(1 0 1) CoNi4Cu surface [P4/mmm], 4.8 Å film by SevenNet-l3i5 (machine-learned potential) -> γ_surf 2.07 J/m2
SrCaGaSi [Amm2], W atom occupying a Ca lattice site (W_{Ca}), 1 in 7 by OFR2 -> average DOS within approximately ±0.4 eV of the Fermi level 0.525 states/eV per atom
(1 0 0) InGa2Al3P6 surface [C2], 5.9 Å film by LDA (remark: doubtful: it includes the strain energy of another functional's geometry) -> γ_surf 1.07 J/m2
AlGeO3 [P-31m], (10-10) surface, 16.8 Å film by LAK (remark: doubtful: it includes the strain energy of another functional's geometry) -> γ_surf 1.48 J/m2
(1 1 0) Y5Pd4In surface [P4/mmm], 4.9 Å film by r2SCAN -> work function 3.07 eV
WNi12Zn3 [P4/mmm] by WC -> average DOS within approximately ±0.4 eV of the Fermi level 0.993 states/eV per atom, spin polarization ratio near the Fermi energy -25.95 %, largest on-site spin moment 0.414 μ_B
Ca2Pd3Ga [R-3m], neutral Ga-on-Pd antisite defect (Ga_{Pd}), 24-atom cell, from the pure elements by LAK (remark: doubtful: it includes the strain energy of another functional's geometry) -> E_form 0.53 eV
In2AlF6 [C2/m] by r2SCAN -> length of lattice vector a 7.871 Å, unit-cell parameter b 7.199 Å, c-axis lattice parameter 4.763 Å, mass density 4.950 g/cm³, nearest-neighbor distance averaged over all atoms 1.871 Å, conventional unit cell angle β 112.9 °
Ba2Mg4In3Ga [C222], Sn substituting for In (5-fold site), 1 in 9 by LDA -> average DOS within approximately ±0.4 eV of the Fermi level 0.575 states/eV per atom
ZrPdAg [P63/mmc], (11-20) surface, 9.4 Å film by EAM (force field) -> γ_surf 1.36 J/m2
Ba3Ga2Ge2 [Immm], (010) surface, 12.4 Å film by HSE06 -> calculated band gap E_g 0.00 eV
SnGe5Se3Te3 [Cm] by HSE06 -> calculated largest spacing between adjacent energy levels near the Fermi level 0.664 eV, calculated energy gap between occupied and unoccupied states 0.664 eV